Calculated properties

formula & space group & system & theory & remark & result \\
\hline
antiperovskite Ti₃AlC & - & lanthanum at the titanium position, 1 in 24 & DFT (PBE) & - & density of states within about 0.4 eV of the Fermi level 0.653 states/eV per atom \\
Ge₃ZnO₄ & Cmmm & - & DFT (PBE) & - & density of states within about 0.4 eV of the Fermi level 0.065 states/eV per atom \\
molybdenum mononitride & P6₃/mmc & neutral oxygen interstitial, under -0.8% of biaxial strain in the (0001) plane, 32-atom cell & DFT (PBEsol) & - & density of states within about 0.4 eV of the Fermi level 0.396 states/eV per atom \\
Ti2AlN & P63/mmc & neutral Al-on-Ti antisite, 32-atom cell & DFT (r2SCAN) & - & density of states within about 0.4 eV of the Fermi level 0.418 states/eV per atom \\
Ta₂NbGe₆ & C222 & titanium at the tantalum position, 1 in 8 & DFT-LDA & - & density of states within about 0.4 eV of the Fermi level 0.350 states/eV per atom \\
rock-salt indium monotelluride & - & - & DFT (PBEsol) & - & density of states within about 0.4 eV of the Fermi level 0.418 states/eV per atom \\
SnSiGe2 & R3m & In substituting for Sn, 1 in 7 & RPBE & - & density of states within about 0.4 eV of the Fermi level 0.118 states/eV per atom \\
V2MnFe & P4/mmm & neutral Mn vacancy, 32-atom cell & DFT (PBEsol) & - & density of states within about 0.4 eV of the Fermi level 0.905 states/eV per atom; spin polarisation near the Fermi level 18.84 %; net spin moment of the cell 2.581 μB; largest spin moment on one atom 0.698 μB \\
AgCuIn4 & I422 & - & DFT-LDA & - & density of states within about 0.4 eV of the Fermi level 0.410 states/eV per atom \\
Si2GeC & P-4m2 & - & revPBE & - & density of states within about 0.4 eV of the Fermi level 0.191 states/eV per atom \\
TaWS₂Se₂ & P3m1 & niobium at the tantalum position (next to 3 S and 3 Se), 1 in 6 & PBE+D3(BJ) & - & density of states within about 0.4 eV of the Fermi level 0.351 states/eV per atom \\
Zr₂CN & Pm & chlorine at the carbon position (site 2 of 4), 12.5% Cl & DFT-LDA & - & density of states within about 0.4 eV of the Fermi level 0.346 states/eV per atom \\
SbO2F & P42/mmc & - & DFT (PBE) & doubtful & density of states within about 0.4 eV of the Fermi level 0.172 states/eV per atom \\
Cs₂BaHfS₄ & P3̄m1 & scandium at the barium position, 1 in 4 & WC & - & density of states within about 0.4 eV of the Fermi level 0.565 states/eV per atom \\
TiMo₂CrB₄ & Amm2 & - & AM05 & - & density of states within about 0.4 eV of the Fermi level 0.526 states/eV per atom; spin polarisation near the Fermi level 6.70 %; largest spin moment on one atom 0.320 μB \\
NbWS4 & P-6m2 & Sb substituting for S (next to 3 Nb), 25% Sb & PBE+D3(BJ) & - & density of states within about 0.4 eV of the Fermi level 0.232 states/eV per atom \\